formula  symmetry  system  theory  nuclear quadrupole coupling constant (NQCC) of gallium-69 [MHz]  ∫(ρ↑ − ρ↓) dV over the atom's Voronoi cell [electrons]
wurtzite GaN  P63mc  B on Ga's site next to a vacancy of Ga, charge 0, spin 3/2, about C1 symmetry, nucleus: Ga with 4 N at 1.93 to 1.99 Å, 1.99 Å from the atom with the most spin  r²SCAN on HSE06 geometries  15.5  -0.009